Relaxed structures from a DFT study of the aqueous cleavage of the Si-H bond of SiH-H on an edge of a ten-atom cage cut from silicon and capped with H, as on a (100) face (a cluster model of silicon) by OH⁻ with N(CH3)4⁺; 3 further explicit waters, its parts already together

They can include metastable forms and fragments. Learned potentials proposed many of the starting structures.

The reactants' complex (4 C, 35 H, 1 N, 4 O and 10 Si atoms, singlet), relaxed in B3LYP-D4 in a continuum of water:
54
pbc="F F F"
Si 2.03 -4.177 0.238
Si 3.508 -3.273 1.823
Si 4.958 -1.741 0.792
Si 3.714 -0.027 -0.223
Si 2.322 -1.022 -1.828
Si 0.794 -2.454 -0.77
Si -0.434 -1.335 0.888
Si 1.016 -0.425 2.489
Si 2.271 -2.149 3.47
Si 2.466 1.084 1.427
H 3.4 1.675 2.426
O -4.222 -0.61 -0.094
C -1.526 3.018 -3.608
N -1.499 2.094 -2.428
C -0.226 2.299 -1.663
C -2.668 2.384 -1.537
C -1.574 0.674 -2.904
O -3.605 0.85 1.988
O -1.585 2.511 1.984
O -2.952 -0.86 3.847
H 2.796 -4.924 -0.799
H 1.113 -5.142 0.908
H 4.303 -4.37 2.45
H 5.883 -1.169 1.81
H 5.784 -2.435 -0.235
H 4.641 0.936 -0.887
H 1.62 0.008 -2.637
H 3.166 -1.826 -2.757
H -0.138 -3.031 -1.782
H -1.24 -0.251 0.274
H -1.367 -2.301 1.531
H 0.237 0.282 3.544
H 1.359 -3.106 4.157
H 3.193 -1.585 4.495
H 1.688 2.199 0.82
H -3.52 -0.45 -0.741
H -0.671 2.784 -4.253
H -1.46 4.05 -3.243
H -2.467 2.864 -4.149
H -0.208 3.327 -1.285
H -0.202 1.586 -0.833
H 0.62 2.121 -2.336
H -2.623 1.712 -0.674
H -2.604 3.429 -1.209
H -3.59 2.216 -2.106
H -1.566 0.013 -2.03
H -2.503 0.546 -3.472
H -0.703 0.473 -3.539
H -3.221 -0.201 3.118
H -4.399 1.336 2.253
H -1.022 2.239 1.246
H -2.37 1.864 1.966
H -2.743 -1.68 3.376
H -3.975 -0.028 0.703

The products' complex (4 C, 35 H, 1 N, 4 O and 10 Si atoms, singlet), relaxed in B3LYP-D4 in a continuum of water:
54
pbc="F F F"
Si 2.152 -3.106 -3.145
Si 0.417 -2.295 -1.788
Si -0.093 -0.132 -2.542
Si 1.737 1.287 -2.161
Si 3.469 0.49 -3.537
Si 4.031 -1.711 -2.947
Si 4.738 -1.723 -0.711
Si 3.026 -0.897 0.666
Si 1.156 -2.294 0.441
Si 2.395 1.314 0.113
H -1.85 3.663 -1.725
O 1.257 1.854 1.11
C -2.837 -0.891 2.62
N -3.19 -0.222 1.326
C -3.279 -1.25 0.239
C -2.134 0.784 0.981
C -4.511 0.471 1.468
O 0.533 0.709 3.33
O -0.335 3.898 1.143
O -1.088 2.992 3.708
H 2.519 -4.494 -2.744
H 1.701 -3.155 -4.565
H -0.777 -3.181 -1.93
H -0.382 -0.208 -4.004
H -1.323 0.376 -1.882
H 1.372 2.659 -2.631
H 4.681 1.349 -3.405
H 3.054 0.532 -4.968
H 5.122 -2.214 -3.834
H 5.111 -3.11 -0.311
H 5.96 -0.88 -0.573
H 3.492 -0.97 2.086
H 0.062 -1.829 1.337
H 1.478 -3.697 0.834
H 3.657 2.133 0.138
H -1.707 2.931 -1.576
H -1.87 -1.392 2.498
H -3.619 -1.622 2.859
H -2.774 -0.125 3.401
H -3.525 -0.743 -0.701
H -2.31 -1.754 0.157
H -4.062 -1.97 0.504
H -2.413 1.275 0.042
H -2.071 1.515 1.793
H -1.179 0.263 0.866
H -4.427 1.22 2.264
H -4.754 0.954 0.514
H -5.272 -0.276 1.723
H 0.002 -0.062 3.08
H 0.84 1.107 2.45
H -0.985 3.775 0.436
H 0.301 3.114 1.056
H -0.576 2.153 3.678
H -0.921 3.383 2.821

An intermediate (4 C, 35 H, 1 N, 4 O and 10 Si atoms, singlet), relaxed in B3LYP-D4 in a continuum of water:
54
pbc="F F F"
Si -3.273 -3.61 1.481
Si -4.558 -1.742 2.089
Si -5.132 -0.524 0.172
Si -3.096 0.394 -0.578
Si -2.151 -1.542 -1.535
Si -1.417 -2.912 0.222
Si -0.098 -1.677 1.714
Si -1.168 0.272 2.471
Si -3.268 -0.265 3.38
Si -1.194 1.995 0.887
H -2.34 2.936 0.95
O 0.101 3.032 1.504
C 3.806 -0.547 -0.874
N 2.8 -0.476 -1.984
C 1.7 0.469 -1.602
C 3.468 0.013 -3.233
C 2.225 -1.839 -2.223
O 2.504 1.66 1.748
O 1.28 4.727 -0.31
O 3.738 3.357 -0.136
H -2.826 -4.361 2.69
H -4.117 -4.546 0.682
H -5.73 -2.195 2.9
H -6.097 0.533 0.613
H -5.912 -1.401 -0.759
H -3.532 1.136 -1.832
H -0.954 -1.222 -2.371
H -3.02 -2.385 -2.42
H -0.653 -4.115 -0.231
H 0.211 -2.524 2.905
H 1.215 -1.316 1.107
H -0.338 0.716 3.643
H -4.045 0.993 3.585
H -3.034 -0.839 4.739
H -0.549 1.819 -0.432
H -0.071 3.459 2.359
H 4.601 -1.24 -1.171
H 3.3 -0.909 0.029
H 4.212 0.457 -0.708
H 2.135 1.459 -1.425
H 0.972 0.507 -2.421
H 1.224 0.096 -0.691
H 4.266 -0.69 -3.499
H 3.882 1.009 -3.038
H 2.718 0.06 -4.032
H 1.494 -1.772 -3.037
H 3.042 -2.518 -2.495
H 1.736 -2.177 -1.302
H 2.329 0.785 1.37
H 1.64 2.135 1.691
H 0.809 4.594 -1.147
H 0.811 4.144 0.339
H 3.421 2.692 0.514
H 2.933 3.897 -0.296

An intermediate (4 C, 35 H, 1 N, 4 O and 10 Si atoms, singlet), relaxed in B3LYP-D4 in a continuum of water:
54
pbc="F F F"
Si -0.43 -4.314 -3.329
Si -0.81 -2.402 -4.637
Si 0.875 -0.824 -4.215
Si 0.885 -0.232 -1.941
Si 1.3 -2.182 -0.705
Si -0.426 -3.733 -1.054
Si -2.525 -2.824 -0.526
Si -2.885 -0.876 -1.786
Si -2.884 -1.471 -4.058
Si -1.197 0.715 -1.376
H -1.176 -0.202 1.972
O -1.249 1.282 0.175
C 1.722 3.064 0.72
N 2.179 2.395 1.983
C 3.547 2.888 2.345
C 1.221 2.715 3.091
C 2.218 0.911 1.773
O -0.013 -1.903 3.399
O -2.181 1.302 3.714
O -2.379 3.299 1.717
H -1.494 -5.323 -3.595
H 0.877 -4.925 -3.698
H -0.805 -2.771 -6.083
H 0.649 0.385 -5.056
H 2.2 -1.393 -4.592
H 1.985 0.747 -1.703
H 1.437 -1.876 0.744
H 2.586 -2.79 -1.154
H -0.182 -4.954 -0.231
H -2.623 -2.54 0.93
H -3.572 -3.831 -0.862
H -4.217 -0.299 -1.432
H -3.97 -2.456 -4.326
H -3.146 -0.27 -4.901
H -1.425 1.89 -2.264
H -1.2 0.594 0.973
H 2.439 2.827 -0.075
H 1.685 4.146 0.894
H 0.729 2.676 0.465
H 3.862 2.393 3.271
H 3.499 3.974 2.489
H 4.233 2.641 1.527
H 1.566 2.215 4.004
H 1.205 3.802 3.233
H 0.227 2.352 2.808
H 2.903 0.694 0.946
H 1.206 0.568 1.535
H 2.569 0.438 2.698
H -0.471 -1.224 2.823
H 0.667 -2.279 2.82
H -3.023 0.898 3.971
H -1.79 0.666 3.042
H -2.001 2.704 1.032
H -2.393 2.714 2.506
